Cs4Au2Cl [Fdd2]
functional: r2SCAN meta-GGA
Cs 5p orbital occupancy per atom: 6.0
occupied Cs 5p band center relative to the Fermi level: -10.78 eV
Au 5d orbital occupancy per atom: 10
occupied Au 5d band center relative to the Fermi level: -4.27 eV
Cl 3p orbital occupancy per atom: 5.8
occupied Cl 3p band center relative to the Fermi level: -4.93 eV

Sb3Se4 [C2/m]
functional: r²SCAN+rVV10
unscreened Drude plasma energy: 2.67 eV
smallest principal value of unscreened ħω_p: 1.36 eV
first (lowest) plasmon energy: 17.31 eV
solar absorptance at zero transmittance: 48 %
VLT (10 nm film): 18 %
bandwidth of hyperbolic dispersion: 0.08 eV

Hf2NiAl8 [P4/mmm]
functional: r2SCAN meta-GGA
volume-normalized absorption cross section of a small nanosphere in water (400–700 nm): 14 μm²/μm³
volume-normalized absorption cross section of a small nanosphere in water (700–1350 nm): 5.3 μm²/μm³

La3PS6 [Cmc21]
functional: r²SCAN+rVV10
CBM effective mass: 2.60 m₀

Co7Ni5 [Pmm2]
functional: r2SCAN meta-GGA
elastic constant C44: 149 GPa
elastic constant C55: 143 GPa
elastic constant C66: 45.9 GPa

Na3Mg2TaO6 [C2/m]
functional: r2SCAN meta-GGA
energy spacing of the two uppermost valence bands: 0.00 eV

CoMnCrO4 [P4122]
functional: r²SCAN+U
ratio of bulk modulus to shear modulus: 2.60
longitudinal elastic wave velocity (vl): 7.33 km s⁻¹
transverse acoustic velocity: 3.70 km s⁻¹
mean sound speed: 4.15 km s⁻¹
Debye temperature θD: 562 K
glass limit of κ_lat: 1.7 W/(m·K)

Mg2HfPd9 [P4/mmm]
functional: r2SCAN meta-GGA
Vzz(Mg): 0.12 ×10²¹ V/m²
Mg quadrupolar asymmetry parameter ηQ: 0.00
magnitude of e²qQ/h at the Mg site: 0.584 MHz
highest nuclear quadrupole resonance frequency of magnesium: 0.175 MHz
Vzz(Hf): -1.63 ×10²¹ V/m²
Hf quadrupolar asymmetry parameter ηQ: 0.00

SrAs2O6 [P63/mcm]
functional: r2SCAN meta-GGA
effective hole mass parallel to the ab plane: 9.8 m₀
hole effective mass along c: 2.6 m₀

La3GeN [Pm-3m]
functional: r²SCAN+rVV10
elastic constant C11: 162 GPa
elastic constant C12: 38.0 GPa
elastic constant C44: 35.7 GPa

Nb4Ge2CN [P-3m1]
functional: r2SCAN meta-GGA
real part of the relative permittivity at 633 nm: -5.4
ε″(633 nm): 23

La6As2PSe3 [C2/m]
functional: r²SCAN+rVV10
calculated band gap: 0.00 eV